Compound; Space group; Theory; Remark; Mixing enthalpy with respect to P1 BiSb3Se2Te4 and P1 BiSc3Se2Te4 [meV atom⁻¹]
BiSb2ScSe2Te4; Pm; DFT-HSE06; doubtful: it includes the strain energy of another functional's geometry; -21.46